Calculated properties

When HfRuAl (Cmcm) is calculated with DFT-r2SCAN, the bulk modulus K is 172 GPa.

When In2AlN3 (Cmc21) is calculated with DFT-r2SCAN, the electron effective mass along the a axis is 0.16 m_e, the electron effective mass along b is 0.17 m_e and the electron m* (∥ c) is 0.17 m_e.